Calculations on Cu at the (10-13)[1-210] symmetric tilt boundary in hexagonal close-packed Ru (sitting substitutionally on Ru positions, solute excess counted as 4.5 solute atoms per nm²) with PBEsol + Landauer transport (remark: the same calculation in r2SCAN missed its lab check on pure metals' clean boundaries; may not be converged) yield a specific resistance added to the clean boundary's of 0.172 fΩ m², a specific resistance of 0.493 fΩ m², a mean electron reflection probability of 46.3 % and a Landauer conductance per area of 0.9400 ×10¹⁵ S/m².
Calculations on sulfur interstitial at the Σ75 asymmetric grain boundary (3 -4 0)/(2 -11 10) in face-centered cubic copper, misorientation angle 52.2° (62 sites prescreened with a machine-learned potential, this one at rank 1 from the most stable, 1.04 solute atoms per square nanometre) with PBEsol + Landauer transport (remark: the same calculation in r2SCAN missed its lab check on pure metals' clean boundaries; the solute changed the boundary's structure) yield a specific resistance added to the clean boundary's of 0.106 fΩ m², a specific resistance of 0.301 fΩ m², a mean electron reflection probability of 26.0 % and a Landauer conductance per area of 0.8647 ×10¹⁵ S/m².